## orthorhombic V2SiGe3 (space group Amm2)
r²SCAN results
density of states within about 0.2 eV of the Fermi level: 0.424 states/eV per atom

## monoclinic intermetallic NiAl5 (space group C2/m), +4.5% biaxial strain in the (001) plane, other dimensions held
rSCAN results
density of states within about 0.2 eV of the Fermi level: 0.390 states/eV per atom

## tetragonal iron cobalt boride FeCoB2 (space group I-4m2), -1.5% biaxial strain in the (001) plane
LDA results
density of states within about 0.2 eV of the Fermi level: 0.612 states/eV per atom
spin polarisation near the Fermi level: -41.70 %
largest spin moment on one atom: 1.405 μB

## tetragonal copper tin zinc oxide CuSn2ZnO4 (space group P4mm), at 8 GPa
r²SCAN+rVV10 results
density of states within about 0.2 eV of the Fermi level: 0.201 states/eV per atom

## rhombohedral GeSi2C2 (space group R3m), at 3 GPa
GFN1-xTB (tight binding) results
density of states within about 0.2 eV of the Fermi level: 0.240 states/eV per atom

## B2 RhAl (space group Pm-3m)
r²SCAN results
density of states within about 0.2 eV of the Fermi level: 0.254 states/eV per atom
mean Fermi velocity: 5.992 10⁵ m/s
shear modulus (Hill average): 100.7 GPa
Young's modulus (Hill average): 260.5 GPa
elastic constant C11: 318.3 GPa
elastic constant C12: 157.1 GPa

## cubic intermetallic TmMg (space group Pm-3m)
PBE+D3+U results
remark: doubtful: the average over energy may be far from the value at the Fermi level itself, and can even change the other way
density of states within about 0.2 eV of the Fermi level: 4.061 states/eV per atom
mean Fermi velocity: 0.944 10⁵ m/s
spin polarisation near the Fermi level: -78.63 %

## orthorhombic GeMoCSn (space group Pmm2)
PBE results
density of states within about 0.2 eV of the Fermi level: 0.528 states/eV per atom
mean Fermi velocity: 4.466 10⁵ m/s